Simulation summary

Crystal, Case, Method, Remark, Distance between the attacked Si and the leaving O [Å], Si···Br separation of the attacked centre and the guest molecule's Br [Å], Distance between the Br of the molecule and the transferred H [Å], Distance of the transferred hydrogen atom from the leaving oxygen atom [Å]
"a-SiO2 (normal density, bond-switching model)", "reaction Si-O + HBr → Si-Br + H-O of one molecule with one Si-O bond, in the cleavage product of an individual 1.64 Å Si–O bond chosen for a low-lying transition state, target Si bearing 4 O, departing O shared by 2 Si, bridging angle 113°", r²SCAN+rVV10, the glass is a bond-switching model, 3.51, 2.26, 2.07, 0.97
amorphous silicon oxycarbide with 9% C and no H (modelled as Si42C10O64), "reaction Si-O + HBr → Si-Br + H-O of one molecule with one Si-O bond, at one 1.63 Å bond picked as typical, with the attacked Si bonded to 4 O, and the leaving O to 2 Si at an angle of 134° to the bond, in the product", r²SCAN+rVV10, the glass is a bond-switching model; the attacked bond doesn't fully break, 2.07, 2.28, 2.93, 0.98